We ran DFT (r2SCAN) on rhombohedral Y2O3 (space group R-3c) and found that its formation energy is -3.82 eV/atom. When Y2O3 (Ia-3) is measured, the formation enthalpy is -1906 kJ/mol, or -3.951 eV/atom (298 K). When monoclinic ZnSb2O4 (space group C2/m) is calculated with r²SCAN+rVV10, the formation energy is -1.36 eV/atom. We ran hybrid DFT (HSE06) on rhombohedral K3Mn2O8 (space group R3m) and found that its formation energy is -1.26 eV/atom. We ran r²SCANh on delafossite AgScO2 and found that its formation energy is -2.52 eV/atom.